Calculated properties

Ru11Co (Pmm2)
functional: PBE
remark: doubtful
largest single-site spin moment (m_max): 0.999 Bohr magnetons